Calculated properties

With DFT (r2SCAN), we obtain for ZnGa4 [P4/mmm] a real part of the dielectric function at 633 nm of -40 and an imaginary part of the dielectric constant at a wavelength of 633 nm of 30.
With DFT (r2SCAN), we obtain for Ag4Zn5Al2 [P2/m] a real part of the dielectric function at 633 nm of -21 and an imaginary part of the dielectric constant at a wavelength of 633 nm of 27.
With DFT (r2SCAN), we obtain for LuMo6S8 [R-3] a real part of the dielectric function at 633 nm of 23 and an imaginary part of the dielectric constant at a wavelength of 633 nm of 13.
With DFT (r2SCAN), we obtain for LaGaAl2 [Amm2] a real part of the dielectric function at 633 nm of -8.2 and an imaginary part of the dielectric constant at a wavelength of 633 nm of 31.
Calculations on Sr3Cu2Ga4 [C2/m] with DFT (r2SCAN) yield a real part of the dielectric function at 633 nm of -4.2 and an imaginary part of the dielectric constant at a wavelength of 633 nm of 13.
With DFT (r2SCAN), we obtain for Ba2Pt4AgSb3 [P-4m2] a real part of the dielectric function at 633 nm of 2.3 and an imaginary part of the dielectric constant at a wavelength of 633 nm of 15.
Calculations on Ti3Ir4Al [Pmma] with DFT (r2SCAN) yield a real part of the dielectric function at 633 nm of 13 and an imaginary part of the dielectric constant at a wavelength of 633 nm of 24.
With DFT (r2SCAN), we obtain for AgAu7Ga3 [C2/m] a real part of the dielectric function at 633 nm of -20 and an imaginary part of the dielectric constant at a wavelength of 633 nm of 17.
Calculations on Mg2AgGe2 [P4/mbm] with DFT (r2SCAN) yield a real part of the dielectric function at 633 nm of 2.2 and an imaginary part of the dielectric constant at a wavelength of 633 nm of 27.
With DFT (r2SCAN), we obtain for Hf2NbGe2 [P4/mbm] a real part of the dielectric function at 633 nm of 4.2 and an imaginary part of the dielectric constant at a wavelength of 633 nm of 16.
Calculations on Y4Ag2In5 [P2/m] with DFT (r2SCAN) yield a real part of the dielectric function at 633 nm of -1.0 and an imaginary part of the dielectric constant at a wavelength of 633 nm of 15.
Calculations on CaZn2Sn2 [C2/m] with DFT (r2SCAN) yield a real part of the dielectric function at 633 nm of 0.85 and an imaginary part of the dielectric constant at a wavelength of 633 nm of 35.
Calculations on MgRuRh6 [P4/mmm] with DFT (r2SCAN) yield a real part of the dielectric function at 633 nm of -32 and an imaginary part of the dielectric constant at a wavelength of 633 nm of 39.
Calculations on V4NiAuC2 [P-6m2] with DFT (r2SCAN) yield a real part of the dielectric function at 633 nm of 1.4 and an imaginary part of the dielectric constant at a wavelength of 633 nm of 33.
Calculations on Ba3Mg7Ge4 [C2/m] with DFT (r2SCAN) yield a real part of the dielectric function at 633 nm of 6.2 and an imaginary part of the dielectric constant at a wavelength of 633 nm of 19.
With DFT (r2SCAN), we obtain for CmIn [P4/mmm] a real part of the dielectric function at 633 nm of -0.82 and an imaginary part of the dielectric constant at a wavelength of 633 nm of 21.
With DFT (r2SCAN), we obtain for BaAg5 [P6/mmm] a real part of the dielectric function at 633 nm of -11 and an imaginary part of the dielectric constant at a wavelength of 633 nm of 8.2.
With DFT (r2SCAN), we obtain for HfRhPdZn [F-43m] a real part of the dielectric function at 633 nm of -2.0 and an imaginary part of the dielectric constant at a wavelength of 633 nm of 9.7.
With DFT (r2SCAN), we obtain for Sr3Pd8Cu [R3m] a real part of the dielectric function at 633 nm of -4.2 and an imaginary part of the dielectric constant at a wavelength of 633 nm of 16.
With DFT (r2SCAN), we obtain for ScMnPt2 [I4/mmm] a real part of the dielectric function at 633 nm of -4.5 and an imaginary part of the dielectric constant at a wavelength of 633 nm of 18.
Calculations on SrCu2GaAl2 [Cmcm] with DFT (r2SCAN) yield a real part of the dielectric function at 633 nm of 4.5 and an imaginary part of the dielectric constant at a wavelength of 633 nm of 29.
With DFT (r2SCAN), we obtain for LaMg3 [Fm-3m] a real part of the dielectric function at 633 nm of 1.3 and an imaginary part of the dielectric constant at a wavelength of 633 nm of 32.
Calculations on Mg14ZnSb [Amm2] with DFT (r2SCAN) yield a real part of the dielectric function at 633 nm of -31 and an imaginary part of the dielectric constant at a wavelength of 633 nm of 17.
With DFT (r2SCAN), we obtain for Rh4PdPt4 [I4/mmm] a real part of the dielectric function at 633 nm of -26 and an imaginary part of the dielectric constant at a wavelength of 633 nm of 28.